Calculated properties

1. GaP, C_{Ga}, defect charge of +1: r2SCAN on-site force constant of C (in any direction) 12.1 eV/Å²
2. AlN, C_{i}, defect charge of +2: PBEsol (remark: from a small supercell, whose images affect the defect strongly) on-site force constant of C (softest direction) 3.6 eV/Å², on-site force constant of C (intermediate direction) 3.8 eV/Å², on-site force constant of C (stiffest direction) 111 eV/Å²